EAM (force field) predicts that L12 AgPt3 [Pm-3m, no. 221] ((110) plane strained biaxially by +1.5%) (remark: without LO-TO splitting) has a highest optical phonon frequency at Γ of 191 cm^-1. GGA-PBEsol gives triclinic GaScGeSiO7 [P1, no. 1] ((001) plane strained biaxially by -1%) a volume per atom of 11.2 Å3/atom. PBE+D3(BJ) gives trigonal Sn2NbS4Se2 [P3m1, no. 156] a DOS within ~0.2 eV of E_F of 0.278 states/eV per atom. MACE-MPA-0 (machine-learned potential) gives orthorhombic Zr2LaNaO6 [Imm2, no. 44] a volume per atom of 13.9 Å3/atom.